DFT results

barium cuprate (space group Cmcm) / r²SCAN+U / density ρ 5.86 g cm⁻³ / energy above the lowest-energy combination of other phases -25 meV per atom
Ti2VO6 (space group P21) / r²SCAN+U (remark: the magnetic order is undecided) / net magnetic moment μ 0.11 μ_B/atom
ThGaSi (space group I41md) / r²SCAN / net magnetic moment μ 0.00 μ_B/atom
CoPd3S (space group R-3c), double counting: fixed, bands: pbesol, kelvin: 600 / PBEsol+DMFT at 600 K with a fixed double counting, paramagnetic / calculated paramagnetic-phase band gap from dynamical mean-field theory 0.0 eV / effective mass enhancement from dynamical mean-field theory 2.53 / linear specific-heat coefficient γ (DMFT, per f.u.) 31.8 mJ/(mol K²) / largest long-lived local moment along one axis in paramagnetic DMFT 1.09 μB / largest DMFT instantaneous on-site magnetic moment (z component) 1.61 μB
ScAu2Al (space group P6_3/mmc) / r²SCAN / formation energy -0.76 eV atom⁻¹
ordered ZnSnAs1.5P0.5 (space group P1) / r²SCAN+rVV10 / formation energy -0.25 eV atom⁻¹
Lu2NiO4 (space group Pnma) / r²SCAN+U / formation energy -3.00 eV atom⁻¹
(10-10) MnNi2Ga3 surface (space group P-3m1) / r²SCAN / surface energy γ 1.23 J/m2
Zr2TiAs4 (space group R-3m), non-spin-polarized / r²SCAN+rVV10 / density ρ 6.01 g cm⁻³ / atomization energy per atom 5.03 eV atom⁻¹ / density of states at the Fermi energy 0.235 per eV per atom
Ca3HfO5 (space group P2_1/c) / r²SCAN / formation energy -3.42 eV atom⁻¹
Si2Se3 (space group P-1) / r²SCAN+rVV10 / volume per atom 28.7 Å³ per atom
LiMnOs3 (space group P-1) / r²SCAN / density ρ 14.48 g cm⁻³ / energy above the lowest-energy combination of other phases 66 meV per atom / atomization energy per atom 5.81 eV atom⁻¹ / density of states at the Fermi energy 0.55 per eV per atom